{"compound": "bare bixbyite In2O3(111)", "system": "surface In atom (bonded to 5 O, and to F of the adsorbate; 0.8 Å below the adsorbate-free surface's top heavy atom; one of 2 alike) beside reacted HF (split into F (on In) and H (on O)), coverage 0.56 per nm²", "method": "PBEsol ΔSCF on r2SCAN+rVV10 geometries", "remark": "its lab check passed, but had no case like this; its calibration, in a metal, may not carry over; other products may be lower", "In 3d5/2 binding energy (referenced to the vacuum level of the adsorbate-free surface, calibrated to one measured line) [eV]": 449.50}
{"compound": "orthorhombic Hf0.5Zr0.5O2 between TiN(111) electrodes with 5.6 more O per nm²", "system": "N atom (bonded to 1 Si at 1.86 Å and 5 Ti at 2.10 to 2.45 Å; bonded to the added Si; 0.9 Å into the electrode from the electrode's outer plane that the polarization points towards) at Si on Ti's site (in the electrode's outer plane that the polarization points towards) in a stack", "method": "r2SCAN ΔSCF", "remark": "atoms' shifts narrowly missed their lab check; one small model of the interface; the oxide has a head-to-head domain wall", "N 1s BE (vs. EF, calibrated to one measured line) [eV]": 397.54, "N 1s BE shift vs. the mean BE inside the defect-free electrode [eV]": 0.56}
{"compound": "cubic Sc2O3", "space_group": "Ia-3", "system": "Sc monovacancy (VSc), Sc site with 6 O ligands, mean bond length 2.12 Å, net spin moment 1 μB when the charge is 0 and 0 μB when it is -1", "method": "DD-r2SCAN", "remark": "one charge is never the lowest (negative U); such values missed their lab check", "Eem^vert (e⁻ capture, initial q = 0) [eV]": 2.57, "vertical defect-to-conduction-band transition energy, initial charge -1 [eV]": 5.78, "Eem^vert (h⁺ capture, initial q = -1) [eV]": 0.93, "vertical optical ionization energy, hole to the valence band, initial charge state 0 [eV]": 4.14}
{"compound": "Mg3CdTe4", "space_group": "P-43m", "system": "Ti on Cd's site, an ordered alloy", "method": "r2SCAN+rVV10 with HSE06 band edges", "remark": "such peaks were too low in GaN; this method missed its lab check on levels", "peak emission energy Eem for electron capture at charge +1 (if radiative) [eV]": 1.18}
{"compound": "SiH2I2(ads) → SiH2I(ads) + I(ads) on TiSi2(111) (C54 phase, Si termination, Si precoverage 8.8 nm⁻²)", "system": "periodic surface cell of 1.36 square nanometres", "method": "optB88-vdW//rev-vdW-DF2", "remark": "not checked against measurements", "ΔrE for separately adsorbed species [eV]": -0.60}
{"compound": "decomposition of adsorbed Rh(Me-amd)(CO)2 into Rh(CH3NC(CH3)NCH2)(CO)2* plus H* on rhodium ((111) facet) preloaded with 5.7 NH per square nanometre", "system": "1.57 nm² cell, Me-amd: N,N'-dimethylacetamidinate", "method": "harmonic transition-state theory on RPBE//rev-vdW-DF2", "remark": "may be too fast, as any rise to the separated fragments isn't counted", "log10(kf/s⁻¹) at 200 °C": -6.7, "log10(kf/s⁻¹) at 300 °C": -3.6, "log10(kf/s⁻¹) at 400 °C": -1.4, "base-10 logarithm of the reaction probability per incident gas molecule at 300 °C, if not blocked by the layer": -21.3}
{"compound": "zincblende ZnS", "space_group": "F-43m", "system": "Zn-site Au (AuZn), net spin moment: 2 μB for charge +1, 1 μB for charge 0", "method": "DD-r2SCAN", "configuration-coordinate difference ΔQ between the q = +1 and q = 0 equilibrium geometries [amu^½ Å]": 2.61, "largest shift in atomic position between the relaxed +1 and 0 charge states [Å]": 0.13}
{"compound": "SiO2(101) (α-cristobalite, 4.9 single silanols/nm²)", "system": "reaction O-Si(SiCl3)Cl2* + H2O → O-SiCl2(OH)* + SiHCl3 (co-reactant's ligand exchange; following O-H* + Si2Cl6 → O-Si(SiCl3)Cl2* + HCl; the grafted Si is bonded to one O of the surface; SiCl3 = trichlorosilyl), computational cell spanning 1.63 nm^2", "method": "HSE06-D3(BJ)//r2SCAN+rVV10", "remark": "other bonds change too", "theoretical electronic gap of the thin slab model with its surface states following the reaction and release of any volatile product [eV]": 7.53, "vacuum-aligned highest occupied eigenvalue of the slab in the final state without any gas-phase product [eV]": -8.66, "vacuum-aligned lowest empty level of the slab after reaction and purge of any gaseous product [eV]": -1.13}